1. Ta3Pb (space group P4/mmm): DFT-HSE06 formation energy 0.13 eV/atom
2. L12 Pt3Pb (space group Pm-3m): DFT-r2SCAN (remark: without LO-TO splitting) highest zone-center phonon frequency 150 cm-1
3. Ba2 Nb2 O7 (space group C2/m), uniaxial strain ∥ [010]: -3%: mBEEF volume 20.4 Å³/atom
4. SrCd2O3 (space group Cmmm): DFT-HSE06 theoretical smallest direct gap 2.252 eV